DFT results

Compound; Symmetry; Method; Remark; Heat of formation [eV per atom]
monoclinic Ba2Rh2Si3Ge3; C2; MACE-MPA-0 (machine-learned potential); -; -0.55
rhombohedral Hf3ON; R3m; r²SCAN; -; -1.81
tetragonal HfCuSi2; P4/nmm; DFT-LDA; doubtful: it includes the strain energy of another functional's geometry; -0.54
monoclinic Ca3Pb6BiSb2; C2/m; HSE; -; -0.39
PbGe5SiC; Pmm2; r²SCAN; -; 0.37
orthorhombic SnAs3; Pmm2; r²SCAN; -; 0.02
tetragonal ZrRhPdAl; I-4m2; r²SCAN; -; -0.90
hexagonal BiSF; P6_3mc; optPBE-vdW; -; -1.39
rhombohedral Zr3Ge3N8; R-3m; r²SCAN; -; -0.71
Al6BAs7; R3m; r²SCAN; -; -0.45
triclinic Mg2Hg4Se3S3; P1; PET-OMat-S (machine-learned potential); -; -0.54
monoclinic MgAgInSi; Cm; DFT-LDA; -; 0.06
orthorhombic BiGaO3; Pmc2_1; LAK; doubtful: it includes the strain energy of another functional's geometry; -1.73
Co3CuAl4; P4/mmm; DFT-LDA; doubtful: it includes the strain energy of another functional's geometry; -0.55
hexagonal Cd6SeS5; P-62m; r²SCAN; -; -0.68
CuIn3As2Se2; P-4m2; mBEEF; doubtful: it includes the strain energy of another functional's geometry; -0.39
cubic Sn3TaC; Pm-3m; GGA-PBEsol; -; 1.16
rhombohedral LiAsSe2; R3m; DFT-LDA; -; -0.52
tetragonal Ag2MgZnAs2; P-4m2; GGA-PBEsol; -; -0.11
tetragonal Ag3IrAu2; P4/mmm; r²SCAN; -; 0.16
Zr3Hf2TiGe2Si; Amm2; PET-OMat-S (machine-learned potential); -; -0.73
Nb4MoN5; Amm2; WC; doubtful: it includes the strain energy of another functional's geometry; -1.19
triclinic RbVOBr3Cl; P1; r²SCAN; doubtful: it includes the strain energy of another functional's geometry; -1.67
monoclinic CsRb3Pb4I12; Pm; GGA-PBEsol; -; -1.19